HSE06 run on N_O defect in a-Ga-Zn-O (Ga/Zn = 1/2), average over sites (remark: a learned potential made the glass; not checked against measurements, and a related check on crystals missed) finished: (−/+) charge transition level above the VBM = 1.51 eV
r2SCAN+rVV10 run on shorted FeCAP made of (001)-oriented Pca21 HfO2 and (111)-oriented, titanium-terminated TiN electrodes, 8 cation planes thick, rock-salt TiN strained to fit the film, abrupt single-domain model, polarization counted from cubic fluorite, with 1 O removed for each outermost cation at its top interface, polarized toward the top interface (remark: not checked against measurements) finished: out-of-plane polarization change ΔPz from cubic fluorite to the film-center structure at zero field = 47.8 μC/cm², electric displacement D at the film center = 45.9 μC/cm², perpendicular strain ε⊥ at the centre of the film, measured from bulk with the same in-plane lattice = 0.2 %, bulk-averaged out-of-plane polar cation–anion offset Δz_bulk = 0.29 Å
ωB97M-V//r2SCAN+rVV10 run on monoclinic HfO2(-111) ALD starting surface with 2.3 terminal hydroxyls and 2.3 bridging hydroxyls (OH) per nm², reaction O-H* + VO(OiPr)3 → O-VO(OiPr)2* + iPrOH (first ligand exchange), 1.31 nm² simulation cell (remark: r2SCAN+rVV10 missed its lab check on barriers; includes a rearrangement after desorption) finished: ΔE‡_overall, largest rise from any state to a subsequent one, desorption step included = 0.56 eV
HSE06 on r2SCAN geometries run on amorphous ternary oxide containing gallium and zinc in a mole ratio of 1 to 1, O atom (bonded to 1 Ga and 3 Zn; 3.87 Å from the defect) at an O vacancy holding one H (charge +1; as H on metal; the missing O was bonded to 1 Ga and 3 Zn; nearest metals Zn at 1.7 Å, Zn at 2.0 Å, Ga at 2.1 Å, Zn at 2.9 Å and Ga at 3.4 Å) (remark: such values missed their lab check; a learned potential made the glass) finished: ¹⁷O C_Q = -4.28 MHz
r2SCAN+rVV10 run on fully OH-covered Si-face 4H-SiC(0001) surface (one OH on each surface Si), band of the O-H stretch of hydrogen-bonded OH bonded to Si (11 modes per cell) at the reacting site before the step O-H* + HfCl4 → O-HfCl3* + HCl, slab model with a cell area of 1.0 nm² (remark: an idealized termination) finished: mean length of the bonds involved in the stretch = 0.971 Å, longitudinal Cartesian force constant between the bonded atoms = 45.4 eV/Å², H-bond contact distance between H and O = 2.14 Å
r2SCAN + T-matrix and Boltzmann transport run on zinc-blende AlP [F-43m], interstitial Mg, charge +2, no free-carrier scattering (remark: this method missed its lab check on dopants that give free carriers; the defect's scattering is probably a little low) finished: κph (T = 300 K, n_def = 1 × 10¹⁷ cm⁻³) = 106 W/mK, phononic thermal conductivity at 300 K with 1 × 10¹⁸ defects per cubic centimeter = 105 W/mK, κ_lat(300 K) at a defect concentration of 1×10¹⁹ cm⁻³ = 95.7 W/mK, κph (T = 300 K, N_def = 1 × 10²⁰ cm⁻³) = 63.0 W/mK, κ_lat(300 K) at a defect concentration of 1×10²¹ cm⁻³ = 28.4 W/mK
ωB97X-D3(BJ) run on gaseous LaCl2(NiPr2)⁻, doublet, anion of: dichloro(diisopropylamido)lanthanum finished: zero-point vibrational energy (ZPVE) = 5.331 eV
r2SCAN run on MoP [P-6m2], Os_i defect (remark: not checked against measurements) finished: heat of solution of Os from bulk osmium = 6.69 eV
optB88-vdW//rev-vdW-DF2 run on reaction NbH3Cp2* → NbH2Cp2* + H* on Si-terminated NbSi2(10-12) precovered with 4.9 I per nm², periodic surface cell of 2.05 square nanometres (remark: the same calculation in rev-vdW-DF2 missed its lab check on clean surfaces' barriers; the surface itself rearranges) finished: activation energy from the adsorbed reactant = 0.70 eV
r2SCAN run on amorphous oxide with a metal composition of In:Ga:Zn = 3:1:1, Ga atom (neighbours O at 1.82, 1.88 and 1.92 Å; H at 1.62 Å; nearest metal Ga at 3.09 Å; 1.62 Å from the defect) at an O vacancy holding two H (charge +2; as one H on metal and a hydroxyl; the missing O was bonded to 2 In and 1 Ga; nearest metals Ga at 1.7 Å, In at 2.3 Å, In at 2.9 Å, In at 3.3 Å and Zn at 3.4 Å) (remark: not checked against measurements; a learned potential made the glass; includes a lasting rearrangement of the glass; without the cell's charged background, about 0.2 eV higher per unit of positive charge; with the core hole its sign may differ) finished: initial-state chemical shift of the Ga 1s binding energy from its mean in the defect-free film = 0.86 eV, initial-state ΔBE(Ga 1s) vs. the same atom without the defect = 0.68 eV
r2SCAN+rVV10 run on ZrN(100) surface carrying 2.4 adsorbed sulfur atoms per nm², with no adsorbates beforehand, reaction H2S(g) → S(surface) + H2(g), in-plane supercell area: 0.84 nm2 (remark: not checked against measurements) finished: mean differential reaction energy over the range from zero to this coverage = -1.72 eV
optB86b-vdW on r2SCAN geometries run on Ta2AlC [P6_3/mmc], Re diffusion by exchange with a vacancy, on the Al sublattice, in a pair with one Al vacancy (remark: the same calculation in r2SCAN missed its lab check; diffusion in real samples may be far faster) finished: diffusion activation energy at the equilibrium vacancy concentration, bulk Al reference = 4.20 eV
r2SCAN run on Ru [P6_3/mmc], brittle cleavage along a (0001) sheet of Ni solutes occupying Ru lattice sites, Ni in the uncleaved crystal, Ni areal density 3.95 nm⁻², i.e. 1 per 4 primitive 2D cells, uncharged cell, interlayer spacing 2.13 Å at the cut finished: net Bader charge of nickel = 0.02 e, minimum Ni-Ru distance = 2.618 Å, length increase ΔL perpendicular to the sheet = -0.10 Å
PBEsol run on pristine Mo(110) slab, band of the umbrella of CH3 bonded to three Mo (mixed with the antisymmetric deformation of CH3 bonded to three Mo; one mode per cell) at the reacting site after the step AlMe2(OiPr) → AlMe(OiPr)* + Me*, slab model with a cell area of 1.1 nm² (remark: not checked against measurements; the product may have lower forms) finished: IR intensity per cell from the dynamic dipole normal to the surface = 3.2 km/mol
LAK on r2SCAN geometries run on amorphous oxide with a metal composition of In:Ga:Zn = 2:3:1, O atom (bonded to 4 In; 2.98 Å from the defect) at an O vacancy (charge +2; the missing O was bonded to 1 In and 2 Ga; nearest metals Ga at 2.0 Å, In at 2.0 Å, Ga at 3.0 Å, Ga at 3.1 Å and Ga at 3.5 Å) (remark: such values missed their lab check; a learned potential made the glass; the sign means little, as η is near 1) finished: ¹⁷O C_Q = 2.72 MHz
HSE06 run on zinc-blende InP [F-43m], As on In's site, charge +1, spin 1/2, about Td symmetry, nucleus: In with 4 P at 2.56 Å, 4.97 Å from the atom with the most spin, mean of 12 alike (remark: the isotropic part lacks core polarization) finished: principal ¹¹⁵In hyperfine coupling constant of smallest magnitude = -3.76 MHz, indium-115 hyperfine tensor eigenvalue with the second-largest absolute value = -3.83 MHz, ¹¹⁵In HFC tensor principal value of greatest magnitude = -4.17 MHz
PBEsol run on rutile TiO2 codoped with 2 La_Ti and 1 W_Ti per 16 f.u., lowest-energy configuration found, relaxed to zero stress, space group P1, parent rutile axes with a ≤ b (remark: not checked against measurements; the rutile cell is partly reconstructed; the rutile cell can't hold a distortion that may lower it; undoped rutile TiO2 comes out much too soft; includes local shifts around the defects) finished: mean polar displacement Δ_Ti along a = 0.142 Å, mean polar off-centring of titanium along the b axis = 0.133 Å, avg. Ti polar shift ∥ c = 0.149 Å
r2SCAN on r2SCAN+rVV10 geometries run on freestanding HfO2 membrane with (-111) faces and 6 cation layers, derived from the monoclinic P21/c polymorph, Hf-site Y doping in the outermost metal layer, 2 Y and 1 vacant O site per 44 Å² of film, uncapped (remark: not checked against measurements) finished: E_sol (from bixbyite Y2O3, releasing m-HfO2) = -0.373 eV per Y, Δ(E_vac,near − E_vac,far) on doping (faces near to and far from the dopants) = -1.14 eV
transition-state theory on HSE06-D3(BJ)//r2SCAN+rVV10 run on low-cristobalite SiO2(101) carrying 4.9 single (Q³) SiOH groups per 100 Å², reaction O-SiHCl2* + H2O → O-SiCl2(OH)* + H2 (co-reactant's ligand exchange; following O-H* + SiHCl3 → O-SiHCl2* + HCl; the grafted Si is bonded to one O of the surface), computational cell spanning 1.63 nm^2 (remark: r2SCAN+rVV10 missed its lab check on barriers) finished: base-10 log of the elementary-step rate constant, in s⁻¹, from the adsorbed initial state at 300 °C = 0.0, base-10 log of the elementary-step rate constant, in s⁻¹, from the adsorbed initial state at 400 °C = 1.6
r2SCAN+rVV10 run on hydroxylated α-Al2O3(0001) with 15.3 bridging OH per nm², reaction O-H* + P(NMe2)3 → O-P(NMe2)2* + HNMe2 (first ligand exchange), computational cell spanning 1.37 nm^2 finished: position of the slab's highest filled level on the vacuum scale prior to the reaction step = -5.57 eV, slab LUMO energy relative to vacuum before the reaction step = -0.60 eV, change in outward dipole moment per cell from the initial surface to the transition state = 0.28 e Å, Hirshfeld atomic charge q of the O reaction center at the transition state = -0.30 e
PBEsol on rescaled r2SCAN geometries run on Rh [Fm-3m], suspended (110)-oriented film, 1.21 nm in thickness,, 9 atomic planes, ordered array of 9.8 F adatoms per nm² on the upper surface (remark: this method missed its lab check on elements' work functions) finished: average work function of the top and bottom surfaces = 5.78 eV
r2SCAN+rVV10 run on AlInSeTe2 monolayer (α-In2Se3 type, Te-Al-Se-In-Te bottom to top), coherent reversal at constant lattice from tetrahedral-bottom, octahedral-top, s = all-atom path length, polar form with tetrahedral site at bottom (remark: not checked against measurements) finished: electrostatic potential discontinuity Δφ(s = 4.61 Å), upper vacuum minus lower = 1.32 V
HSE06 on r2SCAN+rVV10 geometries run on polar orthorhombic (Pca21) ZrO2 with Er on 6.25% of the cation sites and compensating vacancies on 1.56% of the O sites, (001) film at +2% biaxial strain, one quasi-random Zr30Er2O63 cell, uniform polarization reversal through the tetragonal structure (remark: not checked against measurements; the tetragonal structure is no minimum here, so the path may pass by others) finished: polarisation switching barrier = 34.2 meV per formula unit
r2SCAN+rVV10 run on bare MgO(100), gain peak (mostly the C-H stretch of CH3 bonded to N; the 2nd highest in wavenumber of 3 such) in the infrared difference spectrum (after less before, reacting groups only, field normal to the surface, 20 cm-1 line width) of the step SiMe3(NMe2) → SiMe3* + NMe2*, 1.4 nm² cell (remark: not checked against measurements; the product may have lower forms) finished: integrated absorption intensity A gained per cell, as for one IR line of equal height = 160 km/mol
harmonic transition-state theory on RPBE//rev-vdW-DF2 run on reaction Ti(N(CH3)2)2Cl2* → Ti(N(CH3)2)2Cl* + Cl* on Si-terminated C54-TiSi2(111) precovered with 5.1 I per nm², periodic surface cell of 1.36 square nanometres (remark: the barrier may be too high, as the path starts above the reactants' lowest state; the layer rearranges into a higher form than its reference, and a lower one may exist; any barrier to entering the layer is left out; may be too fast, as any rise to the separated fragments isn't counted) finished: log10(sr) at 300 °C, with sr the reactive sticking coefficient without blocking by the layer = -19.7
transition-state theory with Eckart tunneling on ωB97M-V//ωB97X-D3(BJ) run on exchange reaction Pt(CH3)2F4(g) + Al(CH3)3(g) → Pt(CH3)3F3(g) + Al(CH3)2F(g) (remark: not checked against measurements; the pair may be trapped as a complex) finished: log₁₀ of the rate coefficient in cm³ molecule⁻¹ s⁻¹ at 100 °C in the high-pressure limit = -22.2, log₁₀ of the rate coefficient in cm³ molecule⁻¹ s⁻¹ at 200 °C in the high-pressure limit = -20.9, log₁₀ of the rate coefficient in cm³ molecule⁻¹ s⁻¹ at 300 °C in the high-pressure limit = -20.0, log₁₀ of the rate coefficient in cm³ molecule⁻¹ s⁻¹ at 400 °C in the high-pressure limit = -19.3
r2SCAN+rVV10 run on a bilayer of HfSSe (Se-Hf-S from the bottom) on HfSSe (S-Hf-Se from the bottom) in AbC BcA stacking, sites lettered from the bottom, anions in capitals (remark: not checked against measurements) finished: total energy referenced to the AbC AbC stacking order = 20.93 meV per unit cell, interlayer separation measured between the facing planes of atoms = 3.277 Å, interlayer shear frequency ωS in the rigid-layer model = 10.1 cm^-1, interlayer breathing frequency ωLB in the rigid-layer model = 27.3 cm^-1
r2SCAN run on amorphous ternary oxide containing indium and zinc in a mole ratio of 1 to 3, O atom (bonded to 4 Zn; 3.71 Å from the defect) at two interstitial H from a split H2 (charge 0; as one H on metal and a hydroxyl; the metals nearest to either H are Zn at 1.6 Å, Zn at 1.7 Å, Zn at 2.5 Å, Zn at 2.5 Å and In at 2.7 Å) (remark: such values missed their lab check; a learned potential made the glass; includes a lasting rearrangement of the glass) finished: ¹⁷O C_Q = 2.31 MHz, electric-field-gradient (EFG) asymmetry η = 0.76
binary-encounter-Bethe (BEB) theory on Hartree-Fock orbitals with an ωB97M-V threshold run on gaseous Zr(OMe)4(OMe2), name: (dimethyl ether)tetramethoxozirconium (remark: not checked against measurements) finished: maximum total electron ionization cross section σ_max = 28.7 Å², electron energy at the ionization cross section maximum = 84 eV
RPBE run on a single Zr adatom at an A step (with a square microfacet) of Ir(111) finished: ΔE(terrace → step foot) = -1.232 eV
r2SCAN run on SiGe:V (F-43m, [V] = 1.5×10²¹ cm⁻³, 6.25% of the Ge sublattice), ordered alloy, neutral dopants in a periodic supercell, undoped r2SCAN lattice parameters, without SOC (remark: not checked against measurements) finished: shift due to doping of the lowest-energy majority-spin level arising from the splitting of the valence band maximum (VBM) = -0.284 eV, weight of the valence band maximum (VBM) state in its lowest split level, majority spin = 75 %, ΔE on doping, 2nd-lowest split VBM level (majority spin) = 1.235 eV, spectral weight of the second-lowest VBM-derived level (majority spin) = 9 %, change in energy on doping of the third-lowest level split from the valence band edge, majority spin = 1.825 eV, share of spectral weight in the third-lowest sublevel of the split VBM, majority spin = 13 %
ωB97X-D3(BJ) run on gaseous WCl3I3 finished: magnitude of the dipole moment = 0.38 D